orthorhombic SrSnO3 (Pnma, no. 62) by r²SCAN -> r2SCAN high-frequency relative permittivity 3.98
phenakite-type Li2SeO4 by r²SCAN -> r2SCAN high-frequency relative permittivity 2.44
MgCdSe2 (Pna21, no. 33) by r²SCAN -> r2SCAN high-frequency relative permittivity 5.11
YNb3O9 (P21/m, no. 11) by r²SCAN -> r2SCAN high-frequency relative permittivity 5.53
LaBiAl2O6 (Imm2, no. 44) by r²SCAN -> r2SCAN high-frequency relative permittivity 4.96
CdZnSeS (R3m, no. 160) by r²SCAN -> r2SCAN high-frequency relative permittivity 5.98
TmCuTe2 (R-3m) by r²SCAN -> r2SCAN high-frequency relative permittivity 6.58
Zn2Sn2SbP3 (C2, no. 5) by r²SCAN -> r2SCAN high-frequency relative permittivity 12.45
Na5AsSe4Br2 (Amm2, no. 38) by r²SCAN -> r2SCAN high-frequency relative permittivity 3.69
MgCdGe2P4 (I-4) by r²SCAN -> r2SCAN high-frequency relative permittivity 9.51
CdSc2Se4 (Fd-3m, no. 227) by r²SCAN -> r2SCAN high-frequency relative permittivity 7.58
Y2HgO4 (P-3m1, no. 164) by r²SCAN -> r2SCAN high-frequency relative permittivity 4.15